DFT results

Calculations on Hf₅O₂N₅ [C2/m] with r²SCAN yield a ρλ along the worst axis of 149 ×10⁻¹⁶ Ω m².

With r²SCAN, we obtain for intermetallic Ca₃Ag [Pnma] a ρλ along the worst axis of 21.9 ×10⁻¹⁶ Ω m².

With r²SCAN, we obtain for intermetallic La₃NiAl₄ [Pmmn] a ρλ along the worst axis of 29.1 ×10⁻¹⁶ Ω m².

Calculations on Mg3PdAl3Si2 [P-62m] with r²SCAN yield a ρλ along the worst axis of 25.6 ×10⁻¹⁶ Ω m².